Calculated properties

crystal; case; functional; remark; result
pristine TiN(100); "reaction Ru(cymene)(chd) → Ru(chd)* + cymene* (Ru(cymene)(chd) = (1,3-cyclohexadiene)(p-cymene)ruthenium) at a full inhibitor layer of aniline (bound by aniline → C6H6N* + ½ H2; 4.5 per nm²), less one molecule per cell,, lateral cell area: 1.78 nm²"; optB88-vdW//r²SCAN+rVV10; "not checked against measurements; from a constrained structure, not a true saddle; the inhibitors move aside, over an unknown barrier"; "saddle-point energy relative to the isolated reactants 4.29 eV; change in transition-state energy on inhibition, inhibited minus uninhibited, most favourable site on each surface 4.67 eV"
bare Cu(111); "reaction [C4H9S]* + Hf(MeCp)2Me2 → Me* + [C4H9S]Hf(MeCp)2Me (Hf(MeCp)2Me2 = dimethylbis(methylcyclopentadienyl)hafnium) at a full inhibitor layer of butanethiol (bound by BuSH → C4H9S* + ½ H2; 6.1 per nm²), 1.48 nm² cell, gas at 10 Pa"; transition-state theory on rev-vdW-DF2//r²SCAN+rVV10; "not checked against measurements; a structure isn't fully relaxed; a surface atom is drawn up, over an unknown barrier; an inhibitor lifts off the surface, over an unknown barrier; from a constrained structure, not a true saddle; its electronic state is in doubt; with estimated vibrations"; log10[k(250 °C)/s⁻¹] for the adsorbed precursor state reacting -22.7
amorphous SiO₂ surface with an OH density of 4.1 nm⁻²; "dicarbonyl(cyclopentadienyl)(ethyl)ruthenium adsorbed on a full inhibitor layer of bis(dimethylamino)dimethylsilane (bound by SiMe2(NMe2)2 + H* → SiC4H12N* + C2H7N; 2.1 per nm²), lateral cell area: 1.45 nm²"; HSE06-D3(BJ)//r²SCAN+rVV10; "not checked against measurements; one patch of a glass that a learned potential made; the slab has a lower form"; adsorption energy of the intact molecule, negative when bound -0.80 eV
chlorinated m-HfO₂(-111) (2.3 terminal Cl/nm², 6.9 bridging Cl/nm²); reaction Mo(PhEt)2 → Mo(PhEt)* + PhEt (Mo(PhEt)2 = bis(ethylbenzene)molybdenum), lateral cell area: 1.31 nm²; r²SCAN+rVV10; "includes the strain of a crowded layer; the saddle may be that of another motion"; "Bader charge of the reacting Cl atom at the transition state -0.70 e; Bader charge of the reacting Mo atom at the transition state 1.30 e"
clean Ru(10-10); reaction MoCl5 → MoCl4* + Cl*, lateral cell area: 0.92 nm²; r²SCAN+rVV10; "this method missed its lab check on barriers; r2SCAN+rVV10's magnetism here may be an artefact"; "Ea from the adsorbed state 0.22 eV; saddle-point energy relative to the isolated reactants -7.14 eV"
clean W(110); "reaction [C6H6N]* + Si(OH)(OtBu)3 → OH* + [C6H6N]Si(OtBu)3* (Si(OH)(OtBu)3 = tris(tert-butoxy)(hydroxy)silane) at a full inhibitor layer of aniline (bound by aniline → C6H6N* + ½ H2; 2.7 per nm²), A = 1.48 nm², P = 10 Pa"; transition-state theory on optB88-vdW//r²SCAN+rVV10; "not checked against measurements; an unconfirmed saddle; the product can fall back, so it assumes a further step that takes 1 s; with estimated vibrations"; "log10 of the net turnover frequency in s⁻¹ at 150 °C, neglecting competing reactions -7.8; log10 of the net turnover frequency in s⁻¹ at 250 °C, neglecting competing reactions -8.4; log10 of the net turnover frequency in s⁻¹ at 350 °C, neglecting competing reactions -9.7"